DFT results

Compound; Space group; Case; Theory; MLIP molecular adsorption energy of N2 (MLIP-relaxed structures) [eV]
FeCo3Al2; P4/mmm; (110) surface; PET-MAD; -0.91